Within r2SCAN+rVV10 with HSE06 band edges, Fm-3m RbF(100) on Pm-3m ScF3(110), fit 2 is found to have a valence band offset Ev(film) − Ev(substrate) of 1.36 eV and a conduction band offset Ec(film) − Ec(substrate) of 0.306 eV.
Pm-3m PbTiO3 (100) with a Fm-3m Pt (100) overlayer was studied in r2SCAN+rVV10, where its shortest nearest-neighbor distance across the interface equals 2.12 angstrom and its dipole potential step across the interface equals 1.61 eV.
Pnma YAlO3 (001) grown on R-3 MgTiO3 (10-14), fit 2 was studied in r2SCAN+rVV10 with HSE06 band edges, where its valence band offset Ev(film) − Ev(substrate) equals -0.113 eV and its conduction band offset Ec(film) − Ec(substrate) equals 1.98 eV.
Within hybrid DFT (HSE06), orthorhombic CdGeIn3N5 [#20] is found to have a calculated direct gap Eg^dir of 0.95 eV and a calculated band gap in the presence of spin-orbit coupling of 0.95 eV.
Within r2SCAN+rVV10, P-4m2 InGaP2 (100) [zincblende (110)] with a Fm-3m ScSb (100) overlayer is found to have a shortest nearest-neighbor distance across the interface of 2.54 angstrom and a dipole potential step across the interface of -0.727 eV.
Fm-3m KF(100) on R-3c Ga2O3(10-11) was studied in r2SCAN+rVV10 with HSE06 band edges, where its valence band offset Ev(film) − Ev(substrate) equals -0.585 eV and its conduction band offset Ec(film) − Ec(substrate) equals 3.18 eV.
Within r2SCAN+rVV10 with HSE06 band edges, a P4/mmm MnIr (110) contact to F-43m BN (110) (remark: this method failed a lab check: a barrier's change between two metals on one substrate) is found to have an electron Schottky barrier of 3.28 eV and a hole Schottky barrier of 2.51 eV.
V(110) on ZrO2-ended BaZrO3(001) (cubic perovskite structure) was studied in r2SCAN+rVV10 (remark: this method failed a lab check: a work of adhesion's change between two substrates), where its interfacial work of separation equals 1.91 J/m², its effective work of adhesion min(W_sep, 2γ_metal) equals 1.91 J/m² and its Young contact angle θY equals 110 deg.